Within r2SCAN+U+rVV10, triclinic manganese(II) hexafluoroarsenate (Mn(AsF6)2) (P-1, #2) is found to have a shear modulus G of 14.9 GPa, an elastic modulus (E) of 37.3 GPa, a Poisson's ratio (μ) of 0.25, a crystal density of 3.91 g cm⁻³, a B of 24.4 GPa and an A^U of 0.80.
Within r2SCAN meta-GGA, Ca2(BO3)Cl (P21/c) is found to have a shear modulus G of 33.2 GPa, an elastic modulus (E) of 85.9 GPa, a Poisson's ratio (μ) of 0.29, a crystal density of 2.78 g cm⁻³, a B of 67.2 GPa and an A^U of 0.53.